r2SCAN+rVV10 in VASP run on ZrCp(NMe2)3 adsorbed on hydroxylated hexagonal La2O3(0001), with 10.0 OH per nm², coverage 0.83 per nm², intact (remark: not checked against measurements; one of several forms of this termination; the surface is metastable, as it has a lower form) finished: adsorption energy (negative if bound) = -1.35 eV
RPBE run on PH₃ on unpassivated, bare Cu(100), molecularly adsorbed at 0.99 per nm² (remark: the same calculation in r2SCAN+rVV10 missed its lab check) finished: adsorption energy (negative if bound) = -0.40 eV
HSE06-D3//r2SCAN+rVV10 run on Si₂Cl₆ on amorphous Al₂O₃ with fluorine at 7.2 per nm², molecularly adsorbed at 0.90 per nm² (remark: not checked against measurements; one small patch, and a learned potential made the glass; the surface is metastable, as it has a lower form) finished: adsorption energy (negative if bound) = -0.98 eV
rev-vdW-DF2//r2SCAN+rVV10 run on HfCp2Cl2 adsorbed on α-cristobalite SiO2(101) with 2.4 OSiMe3 and 2.4 OH per nm², molecularly adsorbed at 0.61 per nm² (remark: not checked against measurements; distant slab atoms move, so it may depend on the cell's size; one of several forms of this termination) finished: adsorption energy (negative if bound) = -0.49 eV